Simulation summary

| compound | space group | system | method | result |
|---|---|---|---|---|
| thorium tin iodide ThSnI6 | P-31c, no. 163 | Sc replacing Th (Sc_Th), substitution level 1/4 | r2SCAN | length of lattice vector a 7.582 Å; lattice parameter c 14.00 Å; average bond length at the dopant site (6 nearest neighbors) 2.903 Å; lattice volume change on a per-atom basis -3.843 % |
| Ca2AlO4 | I4/mmm | Cd substituting for Al, 1 in 5 | GAM | near-Fermi-level density of states (DOS, window half-width ≈ 0.4 eV) 0.593 states/eV per atom |
| SrNi2F6 | C2/m | - | LDA+U | net spin moment 0.44 Bohr magnetons per atom |
| YCu3P2 | P-3m1 | - | vdW-DF3-opt2 | near-Fermi-level density of states (DOS, window half-width ≈ 0.4 eV) 0.110 states/eV per atom |
| titanium niobium aluminum carbide Ti3Nb2Al2C3 | R-3m, no. 166 | neutral Ti-on-Nb antisite defect (Ti_Nb), supercell of 40 atoms | r2SCAN | average outward displacement of the defect's nearest neighbors -0.022 Å; greatest distance moved by any host atom 0.026 Å |
| γ-tellurium dioxide(100) slab | P2_12_12_1, no. 19 | 10.7 Å thick layer | LDA | EA 4.19 eV |
| Ba5Ge2Bi | I4/mcm, no. 140 | neutral Ge self-interstitial (Ge_i), supercell of 32 atoms | r2SCAN | greatest distance moved by any host atom 0.869 Å |
| Ti-Co-Ag compound Ti4CoAg | P4/mmm, no. 123 | - | PBEsol | volume per atom 15.2 Å³/atom |